At the PBEsol+D3(BJ) level, SrAg5 (No. 216) shows a density of states N(E) averaged over approximately EF ± 0.4 eV of 0.454 states/eV per atom.

At the optB86b-vdW level, Mg6NbV2Pb3 (No. 12) shows a density of states N(E) averaged over approximately EF ± 0.4 eV of 0.696 states/eV per atom, a spin polarization near the Fermi level of 27.24 % and a largest single-site spin moment (m_max) of 2.255 μB.

At the DFT (PBEsol) level, HfTa2V3N6 (No. 187) shows a density of states N(E) averaged over approximately EF ± 0.4 eV of 0.373 states/eV per atom, a Voigt–Reuss–Hill shear modulus of 191.9 GPa, a Young's modulus (Voigt–Reuss–Hill average) of 482.3 GPa, an elastic constant C11 of 608.4 GPa, an elastic constant C12 of 189.9 GPa and an elastic constant C13 of 175.1 GPa.

According to HSE06+D3(BJ), Ni2PtSe6 (No. 148) has a density of states N(E) averaged over approximately EF ± 0.4 eV of 0.301 states/eV per atom, a Γ-point frequency of the computational cell's topmost phonon branch of 298.9 cm-1 and an energy of mixing ΔE_mix (reference states: NiSe2 and PtSe2, both in space group P-3m1) of 8.149 meV atom⁻¹.

According to r2SCAN meta-GGA, Sc8Zr2ZnHg (No. 139) has a density of states N(E) averaged over approximately EF ± 0.4 eV of 1.274 states/eV per atom.

According to HSE12+SOC, Ti3MoN2 (Imma) (on the lattice of HfTi3N2) has a density of states N(E) averaged over approximately EF ± 0.4 eV of 0.414 states/eV per atom.

According to DFT (PBEsol), WCu4 (C2/m) has a density of states N(E) averaged over approximately EF ± 0.4 eV of 0.452 states/eV per atom.

At the r2SCAN meta-GGA level, Sc3HfAl8 (No. 156) shows a density of states N(E) averaged over approximately EF ± 0.4 eV of 0.494 states/eV per atom.

At the r2SCAN meta-GGA level, WC-type ZrSe (P-6m2) shows a density of states N(E) averaged over approximately EF ± 0.4 eV of 0.156 states/eV per atom.

At the WC level, RhSi2 (No. 140) shows a density of states N(E) averaged over approximately EF ± 0.4 eV of 0.320 states/eV per atom.

According to r2SCAN+D3(BJ)-ATM, HfZr3V4Ge4 (No. 107) has a density of states N(E) averaged over approximately EF ± 0.4 eV of 0.447 states/eV per atom.

Experiment gives CoF3 (R-3c) an ordered moment of 4.4 μB (rhombohedral VF3 type, for Co, neutron diffraction). According to WC, CoF3 (R-3c) has a density of states N(E) averaged over approximately EF ± 0.4 eV of 0.971 states/eV per atom, a spin polarization near the Fermi level of -55.14 % and a largest single-site spin moment (m_max) of 2.321 μB.